Simulation summary

1. C6H16Ag2Cl4N2 (P21/c): r2SCAN+rVV10 hydrogen 1s occupation number per atom 0.6, normalized first moment of the occupied H 1s projected density of states about the VBM -5.82 eV, chlorine 3p occupation number per atom 5.7, normalized first moment of the occupied Cl 3p projected density of states about the VBM -2.18 eV
2. La$_{8}$CoNi$_{2}$Ru (P2/m, No. 10): r2SCAN meta-GGA nickel 3d occupation number per atom 8.8, centre of gravity of the occupied Ni 3d states with respect to the Fermi energy -2.28 eV, ruthenium 4d occupation number per atom 7.4, centre of gravity of the occupied Ru 4d states with respect to the Fermi energy -2.16 eV
3. Y$_{8}$Sb$_{3}$Te$_{4}$S (R$\bar{3}$m, No. 166): r2SCAN+rVV10 tellurium 5s occupation number per atom 1.6, centre of gravity of the occupied Te 5s states with respect to the Fermi energy -12.57 eV, tellurium 5p occupation number per atom 4.6, centre of gravity of the occupied Te 5p states with respect to the Fermi energy -4.20 eV, sulfur 3p occupation number per atom 4.6, centre of gravity of the occupied S 3p states with respect to the Fermi energy -5.39 eV
4. CoNbTe$_{2}$ (Cmce, No. 64): r2SCAN+rVV10 tellurium 5p occupation number per atom 4.2, centre of gravity of the occupied Te 5p states with respect to the Fermi energy -3.68 eV
5. KAcCdSe3 (P21/m): r2SCAN+rVV10 potassium 3p occupation number per atom 6.0, normalized first moment of the occupied K 3p projected density of states about the VBM -12.95 eV, cadmium 4d occupation number per atom 10, normalized first moment of the occupied Cd 4d projected density of states about the VBM -7.94 eV, actinium 6d occupation number per atom 1.8, actinium 5f occupation number per atom 0.5
6. YIr$_{2}$GaSi (P4/nmm, No. 129): r2SCAN meta-GGA gallium 4p occupation number per atom 2.1, centre of gravity of the occupied Ga 4p states with respect to the Fermi energy -3.98 eV, silicon 3p occupation number per atom 2.8, centre of gravity of the occupied Si 3p states with respect to the Fermi energy -4.57 eV
7. Rh$_{4}$Cu$_{3}$Sb (I4/mmm, No. 139): r2SCAN meta-GGA antimony 5p occupation number per atom 3.1, centre of gravity of the occupied Sb 5p states with respect to the Fermi energy -5.07 eV
8. Ti$_{8}$Nb$_{2}$Rh (C2/m, No. 12): r2SCAN meta-GGA titanium 3d occupation number per atom 2.9, centre of gravity of the occupied Ti 3d states with respect to the Fermi energy -1.35 eV, niobium 4d occupation number per atom 4.5, centre of gravity of the occupied Nb 4d states with respect to the Fermi energy -1.66 eV, rhodium 4d occupation number per atom 8.3, centre of gravity of the occupied Rh 4d states with respect to the Fermi energy -3.45 eV
9. Hf4GeSe5 (C2/m): r2SCAN meta-GGA hafnium 5d occupation number per atom 2.9, germanium 4s occupation number per atom 1.3, centre of gravity of the occupied Ge 4s states with respect to the Fermi energy -9.81 eV, germanium 4p occupation number per atom 3.2, centre of gravity of the occupied Ge 4p states with respect to the Fermi energy -3.39 eV, selenium 4p occupation number per atom 4.5
10. Na$_{2}$PbUCl$_{8}$ (P2/m, No. 10): r2SCAN+U chlorine 3p occupation number per atom 5.5, normalized first moment of the occupied Cl 3p projected density of states about the VBM -2.31 eV
11. GdMo$_{2}$Al$_{4}$ (I4/mmm, No. 139): r2SCAN meta-GGA gadolinium 5d occupation number per atom 2.4, centre of gravity of the occupied Gd 5d states with respect to the Fermi energy -2.50 eV, gadolinium 4f occupation number per atom 7.0, centre of gravity of the occupied Gd 4f states with respect to the Fermi energy -4.99 eV, molybdenum 4d occupation number per atom 5.4, centre of gravity of the occupied Mo 4d states with respect to the Fermi energy -2.19 eV
12. ZnBeSe2 (R3m): r2SCAN meta-GGA zinc 3d occupation number per atom 10, normalized first moment of the occupied Zn 3d projected density of states about the VBM -6.54 eV, selenium 4p occupation number per atom 4.8, normalized first moment of the occupied Se 4p projected density of states about the VBM -2.82 eV